Within B2GP-PLYP-D3(BJ)//ωB97X-D3(BJ), the gas-phase dissociative electron attachment e⁻ + GeMe3(NHMe) → GeMe3 + NHMe⁻ (remark: not checked against measurements) is found to have a thermochemical onset at 0 K of 3.15 eV.

Within B2GP-PLYP-D3(BJ)//ωB97X-D3(BJ), electron-impact cracking of LaBr3 gas to LaBr2⁺ + Br + 2e⁻ (remark: not checked against measurements) is found to have a thermochemical onset at 0 K of 10.57 eV.

electron ionization of gaseous AlBr with loss of a neutral bromine atom to leave Al⁺ + 2e⁻ was studied in r2SCAN-D4//ωB97X-D3(BJ) (remark: not checked against measurements), where its thermochemical onset at 0 K equals 10.65 eV.

the gas-phase dissociative electron attachment e⁻ + ZrMeCl → ZrCl + CH3⁻ was studied in PBE0-D3(BJ)//ωB97X-D3(BJ) (remark: not checked against measurements; a ground state's spin is unsure), where its thermochemical onset at 0 K equals 3.11 eV.

the gas-phase electron-impact dissociative ionization GaO(OH) + e⁻ → O⁺ + Ga(OH) + 2e⁻ was studied in r2SCAN-D4//ωB97X-D3(BJ) (remark: not checked against measurements), where its thermochemical onset at 0 K equals 17.07 eV.

W(CO)3(N2)⁻ formation through loss of neutral CO in DEA to gaseous W(CO)4(N2) was studied in r2SCAN-D4//ωB97X-D3(BJ) (remark: not checked against measurements), where its thermochemical onset at 0 K equals 0.05 eV.

Within B2GP-PLYP-D3(BJ)//ωB97X-D3(BJ), the gas-phase electron-impact dissociative ionization CHFClI + e⁻ → I⁺ + CHFCl + 2e⁻ (remark: this method's mean absolute error is over its lab check's limit) is found to have a thermochemical onset at 0 K of 12.27 eV.

Within ωB97M-V//ωB97X-D3(BJ), electron-impact cracking of AlClBr gas to AlCl⁺ + Br + 2e⁻ (remark: not checked against measurements) is found to have a thermochemical onset at 0 K of 11.39 eV.

the Cl-loss channel forming AlCl⁻ in DEA to gaseous AlCl2 was studied in PBE0-D3(BJ)//ωB97X-D3(BJ) (remark: not checked against measurements), where its thermochemical onset at 0 K equals 2.84 eV.

the gas-phase ion-pair formation e⁻ + MgCl(OSiMe3) → Mg(OSiMe3)⁺ (rearranged) + Cl⁻ + e⁻ was studied in r2SCAN-D4//ωB97X-D3(BJ) (remark: not checked against measurements), where its thermochemical onset at 0 K equals 8.19 eV.

Within CCSD(T)//ωB97X-D3(BJ), the gas-phase dissociative electron attachment e⁻ + CFClBrI → CFClI⁻ + Br (remark: not checked against measurements) is found to have a thermochemical onset at 0 K of 0.14 eV.

Within r2SCAN-D4//ωB97X-D3(BJ), the gas-phase dissociative electron attachment e⁻ + SiMe(SiH3) → SiMe + SiH3⁻ (remark: not checked against measurements) is found to have a thermochemical onset at 0 K of 1.13 eV.

Within B2GP-PLYP-D3(BJ)//ωB97X-D3(BJ), the electron-induced ion-pair dissociation of gaseous ZrF4(NH3) into NH3⁺ and ZrF4⁻ (remark: not checked against measurements) is found to have a thermochemical onset at 0 K of 10.49 eV.

the gas-phase dissociative ionization e⁻ + WCpH → WH⁺ + Cp + 2 e⁻ was studied in PBE0-D3(BJ)//ωB97X-D3(BJ) (remark: not checked against measurements), where its thermochemical onset at 0 K equals 12.11 eV.

the F-loss channel forming MoF3Cl2⁻ in DEA to gaseous MoF4Cl2 was studied in PBE0-D3(BJ)//ωB97X-D3(BJ) (remark: not checked against measurements), where its thermochemical onset at 0 K equals -0.44 eV.

the gas-phase ion-pair formation e⁻ + CH2ClI → CH2Cl⁺ + I⁻ + e⁻ was studied in r2SCAN-D4//ωB97X-D3(BJ) (remark: not checked against measurements), where its thermochemical onset at 0 K equals 7.87 eV.

the gas-phase ion-pair formation e⁻ + WEtCl5 → WEtCl4⁺ + Cl⁻ + e⁻ was studied in PBE0-D3(BJ)//ωB97X-D3(BJ) (remark: not checked against measurements), where its thermochemical onset at 0 K equals 6.45 eV.

electron-impact cracking of NbCl5(CO) gas to NbCl5⁺ + CO + 2e⁻ was studied in PBE0-D3(BJ)//ωB97X-D3(BJ) (remark: not checked against measurements), where its thermochemical onset at 0 K equals 10.42 eV.

Within ωB97M-V//ωB97X-D3(BJ), the EI fragmentation Zn(OH)2 + e⁻ → [OH]⁺ + Zn(OH) + 2e⁻ (gas phase) (remark: not checked against measurements) is found to have a thermochemical onset at 0 K of 17.17 eV.

Within r2SCAN-D4//ωB97X-D3(BJ), the electron-attachment-induced cleavage of vapor-phase RuBr4 into neutral RuBr3 and the atomic bromine anion (remark: not checked against measurements) is found to have a thermochemical onset at 0 K of -1.09 eV.

the gas-phase dissociative electron attachment e⁻ + ZnMe(iPr) → Zn(iPr) + CH3⁻ was studied in PBE0-D3(BJ)//ωB97X-D3(BJ) (remark: not checked against measurements), where its thermochemical onset at 0 K equals 2.96 eV.

the gas-phase dissociative electron attachment e⁻ + RhCp(C2Me2)(CO) → Rh(C2Me2)(CO) + Cp⁻ (C2Me2: 2-butyne) was studied in r2SCAN-D4//ωB97X-D3(BJ) (remark: not checked against measurements), where its thermochemical onset at 0 K equals 1.63 eV.

the gas-phase dissociative ionization e⁻ + Fe(CO)3(CNMe) → Fe(CO)3 + CNMe⁺ + 2 e⁻ (CNMe: methyl isocyanide) was studied in ωB97M-V//ωB97X-D3(BJ) (remark: not checked against measurements; a ground state's spin is unsure), where its thermochemical onset at 0 K equals 12.96 eV.

Within PBE0-D3(BJ)//ωB97X-D3(BJ), the gas-phase electron-impact dissociative ionization SbClBr + e⁻ → Cl⁺ + SbBr + 2e⁻ (remark: not checked against measurements) is found to have a thermochemical onset at 0 K of 16.19 eV.

Within B2GP-PLYP-D3(BJ)//ωB97X-D3(BJ), the gas-phase electron-impact dissociative ionization BFBr + e⁻ → Br⁺ + BF + 2e⁻ (remark: not checked against measurements) is found to have a thermochemical onset at 0 K of 13.79 eV.

ReO⁻ formation through loss of neutral NH2 in DEA to gaseous ReO(NH2) was studied in CCSD(T)//ωB97X-D3(BJ) (remark: not checked against measurements; some of this molecule's thresholds have a large triples correction), where its thermochemical onset at 0 K equals 2.56 eV.

Within ωB97M-V//ωB97X-D3(BJ), the gas-phase dissociative ionization e⁻ + SiEt2Cl → SiEt2⁺ + Cl + 2 e⁻ (remark: not checked against measurements) is found to have a thermochemical onset at 0 K of 11.26 eV.

Within PBE0-D3(BJ)//ωB97X-D3(BJ), the gas-phase dissociative electron attachment e⁻ + HfMeF2 → HfF2⁻ + CH3 (remark: not checked against measurements) is found to have a thermochemical onset at 0 K of 2.25 eV.

electron-impact cracking of WO2Br gas to WOBr⁺ + O + 2e⁻ was studied in PBE0-D3(BJ)//ωB97X-D3(BJ) (remark: not checked against measurements), where its thermochemical onset at 0 K equals 15.32 eV.

the gas-phase dissociative electron attachment e⁻ + AlHEt → AlH + C2H5⁻ was studied in r2SCAN-D4//ωB97X-D3(BJ) (remark: not checked against measurements), where its thermochemical onset at 0 K equals 2.27 eV.

Within PBE0-D3(BJ)//ωB97X-D3(BJ), the gas-phase dissociative ionization e⁻ + BH2(SiMe3) → BH(SiMe3) + H⁺ + 2 e⁻ (remark: not checked against measurements) is found to have a thermochemical onset at 0 K of 17.75 eV.

Within r2SCAN-D4//ωB97X-D3(BJ), the gas-phase dissociative ionization e⁻ + Hf(EtCp)(NMe2) → Hf(EtCp) + NMe2⁺ + 2 e⁻ (remark: not checked against measurements; a ground state's spin is unsure; the ion is taken intact, though it has a lower isomer) is found to have a thermochemical onset at 0 K of 12.35 eV.